1. Ba$_2$ZrS$_2$Se$_2$ [I4/mmm]: GGA-PBEsol calculated smallest direct gap 0.281 eV
2. InGaSSe [Cm], -0.75% isotropic strain within the (001) plane: HSE06+D3(BJ) calculated smallest direct gap 2.450 eV